With DFT-PBEsol, we obtain for a single Ru adatom on W(110) with Mg in a quarter of its top layer (remark: the same calculation in r2SCAN+rVV10 missed its lab check on metal adatoms; the added element's arrangement is assumed) an E_ads (vs. isolated atom, negative = bound) of -7.743 eV.
Calculations on an individual Cu ad-atom on Cu(100) whose topmost layer has one in four atoms replaced by W with DFT-PBEsol (remark: the same calculation in r2SCAN+rVV10 missed its lab check on metal adatoms; the added element's arrangement is assumed) yield an E_ads (vs. isolated atom, negative = bound) of -3.786 eV.
Calculations on a single Mo adatom on Mo(110) with W in a quarter of its top layer with r2SCAN+rVV10 (remark: this method missed its lab check on metal adatoms; the added element's arrangement is assumed) yield an E_ads (vs. isolated atom, negative = bound) of -4.934 eV.
Calculations on an individual Ru ad-atom on Ru(0001) whose topmost layer has one in four atoms replaced by Mn with RPBE (remark: the same calculation in r2SCAN+rVV10 missed its lab check on metal adatoms; the added element's arrangement is assumed) yield an E_ads (vs. isolated atom, negative = bound) of -4.967 eV.